Computed values

Formula  Symmetry  Theory  Result
Mn2MoV3  P4/mmm  r2SCAN meta-GGA  nearest neighbours (V–Mn) 2.58 Å; nearest neighbours (V–Mo) 2.62 Å
V3Sr2O9  P2_1/c  r²SCAN+U  nearest neighbours (V–O) 1.65 Å; nearest neighbours (Sr–O) 2.54 Å
K17Fe5O16  Cm  r²SCAN+U  nearest neighbours (Fe–O) 1.87 Å; nearest neighbours (K–O) 2.55 Å
ThCe2Cs3S6  C2/m  r²SCAN+rVV10  nearest neighbours (Th–S) 2.82 Å; nearest neighbours (Ce–S) 2.90 Å; nearest neighbours (Cs–S) 3.47 Å